With PET-OMat-S+D3(BJ) (machine-learned potential), we obtain for C<sub>8</sub>H<sub>6</sub>F<sub>3</sub>NO (P-1, #2) (remark: without LO-TO splitting) a highest phonon wavenumber at q = 0 (without LO–TO splitting) of 3358 cm⁻¹.
With PBEsol, we obtain for VCrGaC (P-3m1) (remark: without LO-TO splitting) a highest phonon wavenumber at q = 0 (without LO–TO splitting) of 735 cm⁻¹.
With PET-MAD-S 1.6 (machine-learned potential), we obtain for LaHfP2 (R-3m) (remark: without LO-TO splitting) a highest phonon wavenumber at q = 0 (without LO–TO splitting) of 330 cm⁻¹.
With PET-OMat-S (machine-learned potential), we obtain for Cd<sub>3</sub>N<sub>2</sub> (cadmium nitride) (R-3c, #167) (remark: without LO-TO splitting) a highest phonon wavenumber at q = 0 (without LO–TO splitting) of 415 cm⁻¹.